DFT results

Cl-terminated Si(001)-(2×1) under −3.0% biaxial strain, reaction SiCl2(g) + Cl* → SiCl3* (insertion in a surface bond) at a surface Si atom, surface cell area 2.22 nm² by r2SCAN+rVV10 (remark: not checked against measurements) => adsorption energy before reaction (negative if bound) -0.29 eV, reaction energy (from the separated reactants to the product) -1.43 eV
bare α-quartz SiO2(0001), closed by siloxane bridges, etch step (*O)4Si + H2O(g) → (*O)3Si(OH) + *OH (H2O breaking the Si-O back bond), 1.44 nm² cell by rev-vdW-DF2//r2SCAN+rVV10 (remark: not checked against measurements) => adsorption energy before reaction (negative if bound) -0.17 eV, reaction energy (from the separated reactants to the product) 1.71 eV, reaction energy (from the separated reactants to the product, at the best site found) 1.55 eV